Calculated properties

compound & symmetry & functional & net moment [μB per atom] \\
\hline
orthorhombic germanium difluoride (GeF$_2$) & Pnma & r2SCAN+D4 & 0.00 \\